DFT results

SrSn₂As₂ in R3̄m, neutral tin interstitial (Snᵢ), under +1.6% of biaxial strain in the (0001) plane, 35-atom cell, from the pure elements; r²SCAN+rVV10 (remark: doubtful: it includes the strain energy of another functional's geometry); formation enthalpy 3.37 eV
α-molybdenum ditelluride, neutral tellurium vacancy (V_Te), 24-atom cell; LDA; calculated E_LUMO − E_HOMO 0.074 eV
MnP-type PtGe in Pnma, (010) surface, 9.2 Å film; PBEsol; electron work function 4.93 eV
(100)-oriented orthorhombic nickel germanide surface, 8.1 Å film; r2SCAN (remark: doubtful: it includes the strain energy of another functional's geometry); surface energy σ 1.96 J m⁻²
Al4Zr2C5 in R-3m, neutral Zr vacancy, 33-atom cell, from the pure elements; BLYP (remark: doubtful: it includes the strain energy of another functional's geometry); formation enthalpy 7.26 eV
(111)-oriented vacancy-ordered double perovskite rubidium hexaiodoplatinate surface, 6.4 Å film; r2SCAN; EA 4.61 eV
SnSiO4 in C2221, (110) surface, 5.1 Å film; PBEsol; mean nearest-neighbor separation 1.705 Å; film thickness measured between the outermost atomic centers 2.928 Å
(112̄0)-oriented Y₂ScAlO₆ surface in P6̄m2, 7.0 Å film; LAK; EA 1.74 eV
Hf3ZrO8 in Pmm2, neutral Hf vacancy (site 2 of 2), 24-atom cell; PBEsol (remark: doubtful); calculated largest Eg near the Fermi energy 3.764 eV
Sn₃S₄Se₂ in Cm; PET-OMAD-S+D3(BJ) (machine-learned potential); bulk modulus 43 GPa
PbSiCTe in R3m, sheet, 2 layers; LDA; calculated minimum direct band gap 0.322 eV
cesium dichloroiodide in R3̄m; LDA; unit-cell edge length a 6.016 Å; c-axis length 12.02 Å; theoretical density 4.372 g/cm3; mean nearest-neighbor separation 2.766 Å; shortest interatomic contact 2.527 Å [experiment: a = 6.328, c = 12.216 Å (CsCl2I type, 299 K), density 3.86 g/cm³]
Hg2STe in R3m, (11-20) surface, 6.6 Å film; PBEsol; EA 4.47 eV
MoAl₅ in R3̄c, gallium replacing aluminum (Ga_Al) (next to 9 Al and 3 Mo), 10% Ga; r2SCAN; unit-cell edge length a 4.917 Å; c-axis length 26.08 Å; average distance from the dopant site to its 12 nearest neighbors 2.784 Å; atomic volume change ΔΩ/Ω0 0.130 %
TiMo6 in C2/m; PET-OMat-S (machine-learned potential); lowest q = 0 optical phonon frequency ν_opt (minus sign if imaginary) 114.8 cm⁻¹
Pb₂Si₂Ge₃C in Fmm2; PBEsol; average nearest-neighbor distance around C (CN = 4) 2.124 Å